Calculated properties

C2/m Ga2O3(100) on P42/ncm AuBr(001)
functional: r²SCAN+rVV10 with HSE06 band edges
hole barrier from Ga2O3 into AuBr: -2.11 eV
electron barrier from AuBr into Ga2O3: -0.449 eV

P63mc CdS(0001)A on R-3c Ga2O3(0001)
functional: r²SCAN+rVV10 with HSE06 band edges
hole barrier from CdS into Ga2O3: 1.46 eV
electron barrier from Ga2O3 into CdS: -0.980 eV

PdP2O6(210) grown on hexagonal BN(0001)
functional: r²SCAN+rVV10 with HSE06 band edges
hole barrier from PdP2O6 into BN: -1.52 eV
electron barrier from BN into PdP2O6: -3.08 eV

Li2O(111) grown on CdTe(111)B
functional: r²SCAN+rVV10 with HSE06 band edges
hole barrier from Li2O into CdTe: -0.261 eV
electron barrier from CdTe into Li2O: 5.11 eV

NaCl(100) grown on LiCl(100)
functional: r²SCAN+rVV10 with HSE06 band edges
hole barrier from NaCl into LiCl: 0.350 eV
electron barrier from LiCl into NaCl: -0.858 eV

KCl(110) grown on Na3AgO2(110)
functional: r²SCAN+rVV10 with HSE06 band edges
hole barrier from KCl into Na3AgO2: -3.95 eV
electron barrier from Na3AgO2 into KCl: 0.349 eV

cubic CuI(110) grown on NbFeSb(110)
functional: r²SCAN+rVV10 with HSE06 band edges
hole barrier from CuI into NbFeSb: -0.431 eV
electron barrier from NbFeSb into CuI: 0.869 eV

MgBr2(0001) grown on InGaO3(10-10), coincidence cell 3
functional: r²SCAN+rVV10 with HSE06 band edges
hole barrier from MgBr2 into InGaO3: -0.837 eV
electron barrier from InGaO3 into MgBr2: 1.33 eV

PbTe(100) grown on NaScO2(10-14)
functional: r²SCAN+rVV10 with HSE06 band edges
hole barrier from PbTe into NaScO2: 2.53 eV
electron barrier from NaScO2 into PbTe: -2.87 eV

cubic CuI(110) grown on CuGaS2(110)
functional: r²SCAN+rVV10 with HSE06 band edges
hole barrier from CuI into CuGaS2: 0.114 eV
electron barrier from CuGaS2 into CuI: 0.486 eV

CaF2(110) grown on Si(110), coincidence cell 4
functional: r²SCAN+rVV10 with HSE06 band edges
hole barrier from CaF2 into Si: -6.06 eV
electron barrier from Si into CaF2: 2.31 eV
measured: the interface of Si with CaF2: conduction band offset = 2.3 eV (CaF2's edge is the higher, film, (111) face, XPS)

MgO(100) grown on cubic ZnS(110)
functional: r²SCAN+rVV10 with HSE06 band edges
hole barrier from MgO into ZnS: 0.134 eV
electron barrier from ZnS into MgO: 3.42 eV

ZnTe(110) grown on BaSnO3(100)
functional: r²SCAN+rVV10 with HSE06 band edges
hole barrier from ZnTe into BaSnO3: 2.53 eV
electron barrier from BaSnO3 into ZnTe: 1.98 eV

ZnSe(110) grown on SiO2(100) (P41212)
functional: r²SCAN+rVV10 with HSE06 band edges
hole barrier from ZnSe into SiO2: 2.32 eV
electron barrier from SiO2 into ZnSe: -2.89 eV

SiO2(001) (P41212) grown on Bi2Se3(0001)
functional: r²SCAN+rVV10 with HSE06 band edges
hole barrier from SiO2 into Bi2Se3: -3.18 eV
electron barrier from Bi2Se3 into SiO2: 4.16 eV

SrF2(111) grown on Rb2TeCl6(111)
functional: r²SCAN+rVV10 with HSE06 band edges
hole barrier from SrF2 into Rb2TeCl6: -2.35 eV
electron barrier from Rb2TeCl6 into SrF2: 3.64 eV